With PET-MAD, anharmonic (SCPH), on a structure that the potential relaxed and DFT didn't, we obtain for CaBi$_4$S$_7$ in Cm (temperature: 300) a lowest static mode wavenumber in the superlattice at room temperature from SCPH using a machine-learned force field of -4 cm^-1, a static ω of the softest cell-doubling phonon (T = 300 K, SCPH, ML potential) of -4 cm^-1, a static ω(Γ) of the lowest optical mode, if IR-active, at room temperature (SCPH, MLIP) of 17 cm^-1, an anharmonicity measure σ including zero-point motion at room temperature from SCPH with a machine-learned potential of 0.30, a F$_{vib}$(300 K, SCPH, MLIP) of -36.8 meV per atom and a degree of anharmonicity σ at room temperature from SCPH with a machine-learning interatomic potential, neglecting zero-point vibrations of 0.30.

Calculations on BaPd$_2$InSn in P4/nmm (temperature: 300) with PET-MAD, anharmonic (SCPH), on a structure that the potential relaxed and DFT didn't yield a lowest static mode wavenumber in the superlattice at room temperature from SCPH using a machine-learned force field of 12 cm^-1, a static ω of the softest cell-doubling phonon (T = 300 K, SCPH, ML potential) of 12 cm^-1, an anharmonicity measure σ including zero-point motion at room temperature from SCPH with a machine-learned potential of 0.32, a F$_{vib}$(300 K, SCPH, MLIP) of -64.3 meV per atom, a dynamical stabilization temperature (SCPH, machine-learned potential) of 70 K and a degree of anharmonicity σ at room temperature from SCPH with a machine-learning interatomic potential, neglecting zero-point vibrations of 0.31.

With PET-MAD, anharmonic (SCPH), on a structure that the potential relaxed and DFT didn't, we obtain for BaCuTeF in P4/nmm (temperature: 300) a lowest static mode wavenumber in the superlattice at room temperature from SCPH using a machine-learned force field of 14 cm^-1, a static ω of the softest cell-doubling phonon (T = 300 K, SCPH, ML potential) of 14 cm^-1, an anharmonicity measure σ including zero-point motion at room temperature from SCPH with a machine-learned potential of 0.37, a F$_{vib}$(300 K, SCPH, MLIP) of -49.3 meV per atom, a dynamical stabilization temperature (SCPH, machine-learned potential) of 0.0 K and a degree of anharmonicity σ at room temperature from SCPH with a machine-learning interatomic potential, neglecting zero-point vibrations of 0.37.

Calculations on AgSe2 in Pnnm (temperature: 300) with PET-MAD, anharmonic (SCPH), on a structure that the potential relaxed and DFT didn't yield a lowest static mode wavenumber in the superlattice at room temperature from SCPH using a machine-learned force field of 26 cm^-1, a static ω of the softest cell-doubling phonon (T = 300 K, SCPH, ML potential) of 27 cm^-1, an anharmonicity measure σ including zero-point motion at room temperature from SCPH with a machine-learned potential of 0.29, a F$_{vib}$(300 K, SCPH, MLIP) of -52.9 meV per atom, a dynamical stabilization temperature (SCPH, machine-learned potential) of 0.0 K and a degree of anharmonicity σ at room temperature from SCPH with a machine-learning interatomic potential, neglecting zero-point vibrations of 0.28.

Calculations on YGa$_3$B$_4$O$_{12}$ in R32 (temperature: 300) with PET-MAD, anharmonic (SCPH), on a structure that the potential relaxed and DFT didn't yield a lowest static mode wavenumber in the superlattice at room temperature from SCPH using a machine-learned force field of 50 cm^-1, a static ω of the softest cell-doubling phonon (T = 300 K, SCPH, ML potential) of 59 cm^-1, a static ω(Γ) of the lowest optical mode, if IR-active, at room temperature (SCPH, MLIP) of 50 cm^-1, an anharmonicity measure σ including zero-point motion at room temperature from SCPH with a machine-learned potential of 0.22, a F$_{vib}$(300 K, SCPH, MLIP) of 80.6 meV per atom and a dynamical stabilization temperature (SCPH, machine-learned potential) of 0.0 K.

With PET-MAD, anharmonic (SCPH), on a structure that the potential relaxed and DFT didn't, we obtain for Sr$_2$Nb$_5$O$_9$ in P4/mmm (temperature: 300) a lowest static mode wavenumber in the superlattice at room temperature from SCPH using a machine-learned force field of 38 cm^-1, a static ω of the softest cell-doubling phonon (T = 300 K, SCPH, ML potential) of 38 cm^-1, an anharmonicity measure σ including zero-point motion at room temperature from SCPH with a machine-learned potential of 0.22, a F$_{vib}$(300 K, SCPH, MLIP) of 20.4 meV per atom, a dynamical stabilization temperature (SCPH, machine-learned potential) of 0.0 K and a degree of anharmonicity σ at room temperature from SCPH with a machine-learning interatomic potential, neglecting zero-point vibrations of 0.21.

With PET-MAD, anharmonic (SCPH), on a structure that the potential relaxed and DFT didn't, we obtain for Hf$_6$NiGa$_2$ in P$\bar{6}$2m (temperature: 300) a lowest static mode wavenumber in the superlattice at room temperature from SCPH using a machine-learned force field of 39 cm^-1, a static ω of the softest cell-doubling phonon (T = 300 K, SCPH, ML potential) of 49 cm^-1, an anharmonicity measure σ including zero-point motion at room temperature from SCPH with a machine-learned potential of 0.19, a F$_{vib}$(300 K, SCPH, MLIP) of -43.4 meV per atom, a dynamical stabilization temperature (SCPH, machine-learned potential) of 0.0 K and a degree of anharmonicity σ at room temperature from SCPH with a machine-learning interatomic potential, neglecting zero-point vibrations of 0.19.

Calculations on Li$_2$AgAl$_2$ in R$\bar{3}$m (temperature: 300) with PET-OMAD, anharmonic (SCPH), on a structure that the potential relaxed and DFT didn't yield a lowest static mode wavenumber in the superlattice at room temperature from SCPH using a machine-learned force field of 49 cm^-1, a static ω of the softest cell-doubling phonon (T = 300 K, SCPH, ML potential) of 65 cm^-1, an anharmonicity measure σ including zero-point motion at room temperature from SCPH with a machine-learned potential of 0.24, a F$_{vib}$(300 K, SCPH, MLIP) of 7.3 meV per atom, a dynamical stabilization temperature (SCPH, machine-learned potential) of 0.0 K and a degree of anharmonicity σ at room temperature from SCPH with a machine-learning interatomic potential, neglecting zero-point vibrations of 0.23.